{"formula": "cubic GeSb4Se8", "sg": "F-43m", "case": "temperature: 300, carriers: electrons, doping: 19", "xc": "strained cells' stresses (r²SCAN+rVV10)", "longitudinal modulus, as AMSET was given it [GPa]": 44}